First-principles data

Br-terminated Si(100)-(2×1) (one Br per dimer atom), one impact of a neutral 15 eV Ar atom, incident along the normal, on a line that passes 0.93 Å from Br 2.1 Å above the top and 0.70 Å from Si at the top, slab at 0 K, depths below the host's highest atom, negative above it by r2SCAN molecular dynamics (remark: one trajectory, not a mean) → lattice kinetic energy of the slab at time 1.3 fs 0.00 eV, lattice kinetic energy of the slab at time 8.9 fs 0.00 eV, lattice kinetic energy of the slab at time 16.6 fs 0.01 eV, lattice kinetic energy of the slab at time 24.8 fs 0.21 eV, lattice kinetic energy of the slab at time 33.1 fs 2.55 eV, lattice kinetic energy of the slab at time 37.8 fs 5.06 eV
bare Pt(111) surface, one impact of a neutral 14.3 eV Xe atom, polar angle of incidence 45°, impact parameters of 1.69 Å and 0.41 Å with respect to two first-layer Pt atoms, surface temperature 0 K, depth counted downward from the top host atom by r2SCAN molecular dynamics (remark: one trajectory, not a mean) → lattice kinetic energy of the slab at time 284.4 fs 2.29 eV
graphite(0001) surface, one impact of a neutral 14 eV Ar atom, polar angle of incidence 60°, impact parameters of 1.74 Å and 1.03 Å with respect to two first-layer C atoms, surface temperature 0 K, depth counted downward from the top host atom by r2SCAN molecular dynamics (remark: one trajectory, not a mean) → lattice kinetic energy of the slab at time 43.7 fs 0.91 eV, lattice kinetic energy of the slab at time 51.1 fs 1.44 eV, lattice kinetic energy of the slab at time 70.3 fs 1.85 eV, lattice kinetic energy of the slab at time 89.6 fs 2.11 eV, lattice kinetic energy of the slab at time 108.9 fs 1.92 eV, lattice kinetic energy of the slab at time 128.1 fs 1.59 eV
amorphous SiO2 slab bearing 1.4 free OH groups per square nanometer, one impact of a neutral 25 eV Ar atom, normal impact, in-plane distance from the aim point 0.34 Å for O (depth 0.6 Å) and 1.46 Å for Si (depth 1.2 Å), sample at 0 K, depths referenced to the topmost host atom, negative outward by r2SCAN molecular dynamics (remark: the total energy wasn't well conserved; one trajectory, not a mean; a learned potential made the glass) → lattice kinetic energy of the slab at time 49.4 fs 8.01 eV, lattice kinetic energy of the slab at time 67.4 fs 8.30 eV, lattice kinetic energy of the slab at time 100.4 fs 8.44 eV, lattice kinetic energy of the slab at time 148.4 fs 11.40 eV, lattice kinetic energy of the slab at time 262.4 fs 9.15 eV, lattice kinetic energy of the slab at time 329.9 fs 7.92 eV
bare W(100), one impact of a neutral 8 eV He atom, incident along the normal, on a line that passes 1.36 Å from W at the top and 1.23 Å from W 1.5 Å below the top, slab at 0 K, depths below the host's highest atom, negative above it by r2SCAN molecular dynamics (remark: one trajectory, not a mean) → lattice kinetic energy of the slab at time 100.5 fs 0.32 eV
bare (100) face of Si0.5Ge0.5 reconstructed into a p(2×2) pattern of tilted dimers, one impact of a neutral 50 eV Ar atom, incident at 75° from the normal, on a line that passes 1.98 Å from Ge at the top and 1.95 Å from Si 0.9 Å below the top, slab at 0 K, depths below the host's highest atom, negative above it by r2SCAN molecular dynamics (remark: one trajectory, not a mean) → lattice kinetic energy of the slab at time 0.8 fs 0.00 eV, lattice kinetic energy of the slab at time 5 fs 0.00 eV, lattice kinetic energy of the slab at time 9.2 fs 0.00 eV, lattice kinetic energy of the slab at time 13.4 fs 0.01 eV, lattice kinetic energy of the slab at time 17.7 fs 0.07 eV, lattice kinetic energy of the slab at time 22 fs 0.27 eV
fluorinated monoclinic HfO2(-111) at a coverage of 18.3 F nm⁻², one impact of a neutral 25 eV F atom, incident at 90° to the surface plane, undeflected path 1.14 Å from F and 1.30 Å from Hf, respectively 1.0 Å above and 0.5 Å below the highest host atom, depth positive below that atom, target temperature 0 K by r2SCAN molecular dynamics (remark: one trajectory, not a mean) → lattice kinetic energy of the slab at time 26.7 fs 4.25 eV, lattice kinetic energy of the slab at time 32.2 fs 5.29 eV, lattice kinetic energy of the slab at time 39.6 fs 8.49 eV, lattice kinetic energy of the slab at time 93.7 fs 8.93 eV, lattice kinetic energy of the slab at time 177.8 fs 10.21 eV, lattice kinetic energy of the slab at time 239.6 fs 8.69 eV
bare Cu(111), one impact of a neutral 50 eV Ar atom, incident along the normal, aimed at a point 0.1 Å from the middle of the widest gap between the top atoms, on a line that passes 1.36 Å from Cu at the top and 1.47 Å from Cu at the top, slab at 0 K, depths below the host's highest atom, negative above it by r2SCAN molecular dynamics (remark: one trajectory, not a mean) → lattice kinetic energy of the slab at time 393.1 fs 6.42 eV
rearranged form of amorphous Si3N4 with F and NH, one impact of a neutral 50 eV Ar atom, incident along the normal, on a line that passes 1.77 Å from H 0.7 Å above the top and 1.30 Å from N at the top, slab at 0 K, depths below the host's highest atom, negative above it by r2SCAN molecular dynamics (remark: the total energy wasn't well conserved; one trajectory, not a mean; a learned potential made the glass) → lattice kinetic energy of the slab at time 0.8 fs 0.00 eV, lattice kinetic energy of the slab at time 5 fs 0.00 eV, lattice kinetic energy of the slab at time 9.2 fs 0.03 eV, lattice kinetic energy of the slab at time 13.5 fs 0.59 eV, lattice kinetic energy of the slab at time 18.2 fs 3.70 eV, lattice kinetic energy of the slab at time 23.7 fs 10.44 eV
GaN(0001), with three Cl for every four top Ga atoms, one impact of a neutral 25 eV Ne atom, incident at 90° to the surface plane, undeflected path 1.42 Å from Cl and 0.16 Å from Ga, respectively 1.8 Å above and 0.1 Å below the highest host atom, depth positive below that atom, target temperature 0 K by r2SCAN molecular dynamics (remark: one trajectory, not a mean) → lattice kinetic energy of the slab at time 0.8 fs 0.00 eV, lattice kinetic energy of the slab at time 5 fs 0.00 eV, lattice kinetic energy of the slab at time 9.3 fs 0.01 eV, lattice kinetic energy of the slab at time 13.7 fs 0.26 eV, lattice kinetic energy of the slab at time 18.5 fs 1.77 eV, lattice kinetic energy of the slab at time 23.5 fs 3.42 eV
bare Mo(110), one impact of a neutral 25 eV Ar atom, incident along the normal, aimed at a point 0.1 Å from the middle of the widest gap between the top atoms, on a line that passes 1.56 Å from Mo at the top and 1.72 Å from Mo at the top, slab at 0 K, depths below the host's highest atom, negative above it by r2SCAN molecular dynamics (remark: one trajectory, not a mean) → lattice kinetic energy of the slab at time 48.8 fs 12.16 eV, lattice kinetic energy of the slab at time 116.5 fs 6.46 eV, lattice kinetic energy of the slab at time 137.1 fs 4.39 eV, lattice kinetic energy of the slab at time 156.3 fs 5.30 eV, lattice kinetic energy of the slab at time 193.9 fs 6.85 eV, lattice kinetic energy of the slab at time 234 fs 9.20 eV
bare Ru(0001) surface, one impact of a neutral 15 eV Ar atom, θi = 0° from the normal, aim point 0.1 Å off the center of the widest top-layer gap, impact parameter b = 1.46 Å (top Ru) and 1.58 Å (top Ru), T_slab = 0 K, depth = 0 at the topmost host atom, positive downward by r2SCAN molecular dynamics (remark: one trajectory, not a mean) → lattice kinetic energy of the slab at time 56.7 fs 6.57 eV, lattice kinetic energy of the slab at time 76 fs 3.24 eV, lattice kinetic energy of the slab at time 91.2 fs 3.00 eV, lattice kinetic energy of the slab at time 105.4 fs 3.66 eV, lattice kinetic energy of the slab at time 119.4 fs 3.11 eV, lattice kinetic energy of the slab at time 133.4 fs 3.20 eV
bare (100)-oriented MgO surface, one impact of a neutral 35 eV Ar atom, incident along the normal, on a line that passes 1.09 Å from O at the top and 1.11 Å from Mg at the top, slab at 0 K, depths below the host's highest atom, negative above it by r2SCAN molecular dynamics (remark: the total energy wasn't well conserved; one trajectory, not a mean) → lattice kinetic energy of the slab at time 239.3 fs 9.84 eV